* MnSe in P-3m1, neutral O interstitial, 36-atom cell, Se-rich: revTPSS (remark: doubtful: it includes the strain energy of another functional's geometry) energy of formation 0.02 eV
* Al1 As1 Ga2 P2 in P3m1, neutral Ga interstitial (Gaᵢ), 24-atom cell, from the pure elements: r2SCAN+D3(BJ) (remark: doubtful: it includes the strain energy of another functional's geometry) energy of formation 3.82 eV
* As5 In6 P1 in Cm, neutral As-site vacancy (V_{As}) (site 2 of 5), 36-atom cell, from the pure elements: DFT (PBEsol) (remark: doubtful) energy of formation 2.37 eV
* ScInN2 in R-3m, neutral Sc vacancy, under +2% of biaxial strain in the (0001) plane ({111} on the underlying cubic axes), 28-atom cell, from the pure elements: DFT (PBEsol) (remark: doubtful: it includes the strain energy of another functional's geometry) energy of formation 8.84 eV
* PtPdTe4 in P21/c, neutral Te vacancy (next to 1 Pd, 2 Pt and 1 Te), 24-atom cell, from the pure elements: r2SCAN+rVV10 (remark: doubtful) energy of formation 1.63 eV
* Al1 Ga1 P2 in P4̄m2, neutral antisite Al on the Ga sublattice (Al_{Ga}), 32-atom cell, from the pure elements: MACE-MPA-0 (machine-learned potential) energy of formation -0.40 eV
* Hg2Zn3S2Se3 in Cm, neutral Hg vacancy (next to 3 S and 1 Se), 30-atom cell, from the pure elements: r2SCAN meta-GGA (remark: doubtful: it includes the strain energy of another functional's geometry) energy of formation 1.89 eV
* Ge2SbGaTe5 in P3m1, neutral Ge-on-Sb antisite, 36-atom cell, from the pure elements: DFT-LDA (remark: doubtful: it includes the strain energy of another functional's geometry) energy of formation 0.28 eV